Simulation summary

DFT-HSE06 gives GdYMn2Fe2Si4 (C222) a D(E) averaged from about 0.4 eV below to about 0.4 eV above EF of 0.271 states/eV per atom, a spin polarization near the Fermi level of -27.72 % and a maximum atom-resolved spin moment of 7.031 μB.
OFR2 predicts that Na2Bi2O2SSe (#99) (under uniaxial strain of +0.75% in the [001] direction) has an E_strain of 0.098 meV atom⁻¹ and a uniaxial tensile stress (negative in compression) of 0.562 GPa.